r2SCAN+rVV10 run on monoclinic MgHf₂S₄(001) (C2/m, no. 12), slab thickness = 5.5 Å finished: D(E) averaged from about 0.2 eV below to about 0.2 eV above E_F = 0.643 states/eV per atom
r²SCAN run on FeCoSn4 (I422) finished: D(E) averaged from about 0.2 eV below to about 0.2 eV above E_F = 0.502 states/eV per atom, DOS spin polarization near E_F = -15.71 %, maximum site-projected spin moment = 2.519 Bohr magnetons
BEEF-vdW run on tetragonal MgMnSi(100) (P4/nmm, no. 129), slab thickness = 7.6 Å finished: D(E) averaged from about 0.2 eV below to about 0.2 eV above E_F = 0.619 states/eV per atom, DOS spin polarization near E_F = -5.33 %, maximum site-projected spin moment = 2.729 Bohr magnetons
r2SCAN+rVV10 run on Ti3Ru (Immm), (010) surface, 4.4 Å film finished: D(E) averaged from about 0.2 eV below to about 0.2 eV above E_F = 1.533 states/eV per atom
GGA-PBEsol run on tetragonal PuPt₂Si₂(100) (P4/nmm, no. 129), slab thickness = 8.4 Å (remark: not the ground state) finished: D(E) averaged from about 0.2 eV below to about 0.2 eV above E_F = 2.192 states/eV per atom, DOS spin polarization near E_F = 80.34 %, maximum site-projected spin moment = 5.096 Bohr magnetons
GGA-PBEsol run on orthorhombic TiIrGe(001) (Pnma, no. 62), slab thickness = 11.0 Å finished: D(E) averaged from about 0.2 eV below to about 0.2 eV above E_F = 0.826 states/eV per atom
r2SCAN+rVV10 run on monoclinic WSnS₂Se₂ (Cm, no. 8) finished: D(E) averaged from about 0.2 eV below to about 0.2 eV above E_F = 0.307 states/eV per atom
GGA-PBEsol run on tetragonal V₄Pt₅Au(110) (P4/mmm, no. 123), slab thickness = 7.6 Å finished: D(E) averaged from about 0.2 eV below to about 0.2 eV above E_F = 1.235 states/eV per atom
optB88-vdW run on cubic HfZrRuRh(110) (F4̄3m, no. 216), slab thickness = 9.1 Å finished: D(E) averaged from about 0.2 eV below to about 0.2 eV above E_F = 0.580 states/eV per atom
LDA run on CrB-type ScSi (Cmcm), (100) surface, 7.9 Å film finished: D(E) averaged from about 0.2 eV below to about 0.2 eV above E_F = 0.969 states/eV per atom
SOGGA run on orthorhombic AgInBi(100) (Immm, no. 71), slab thickness = 4.2 Å finished: D(E) averaged from about 0.2 eV below to about 0.2 eV above E_F = 0.682 states/eV per atom
r²SCAN run on ZrPd2Cu (I4/mmm), (100) surface, 7.9 Å film finished: D(E) averaged from about 0.2 eV below to about 0.2 eV above E_F = 0.885 states/eV per atom